1. gaseous TaO2(OH), name: hydroxodioxotantalum: ωB97X-D3(BJ) Ta Hirshfeld charge 1.03 e, charge from Hirshfeld population analysis on each terminal O bound to the central Ta -0.44 e, total Hirshfeld charge on the hydroxido ligand -0.16 e